Q: What does r²SCAN give for Cd2PdMg2(110) surface (No. 139)?
A: The workfunction is 4.11 eV.

Q: What does r²SCAN give for the (10-17) surface of NaTlO2 (R-3m)?
A: The surface energy γ is 0.70 J m⁻².

Q: What does r²SCAN give for alpha-NaFeO2-type HfSrN2 (No. 166)?
A: The G is 123 GPa and the E-modulus is 297 GPa.

Q: What does r²SCAN give for Pd3NaSi2 (No. 44)?
A: The enthalpy of formation is -0.63 eV atom⁻¹.

Q: What does r²SCAN give for HfZr2O (C2/c)?
A: The enthalpy of formation is -1.50 eV atom⁻¹.

Task: estimate the r2SCAN+rVV10 result for In3BiTe2(112) surface (No. 139).
Answer: workfunction 4.36 eV

Task: estimate the the study of a defect (r2SCAN, against HSE06's band edges) result for a magnesium-on-gallium substitution in Ga2SiS (No. 122).
Answer: E_form (mid-gap Fermi level, growth conditions favoring the defect) 1.83 eV

Q: What does r²SCAN give for a neutral vacancy on the selenium sublattice in Pt3Cs2Se4 (No. 69)?
A: The change in total supercell magnetisation on introducing a vacancy is 0.00 μ_B.

Q: What does r²SCAN give for HfZr4N6 (Cmcm)?
A: The calculated VBM–CBM gap is 0.00 eV.

Task: estimate the r²SCAN result for Au at infinite dilution in WNbTa (No. 42).
Answer: E_sol(Au) 0.13 eV, solution energy of Au referenced to its chemical potential at saturation 0.98 eV and change in crystal volume on incorporating a single gold impurity -1.0 Å3

Q: What does r²SCAN give for spinel zinc rhodium oxide(111) surface (remark: may be polar)?
A: The surface energy γ is 1.82 J m⁻².

Q: What does r²SCAN give for BiMgO3 (R3)?
A: The mass per unit volume is 7.43 g/cm³, the energy relative to competing phases is 78 meV atom⁻¹ and the cohesive energy is 4.26 eV atom⁻¹.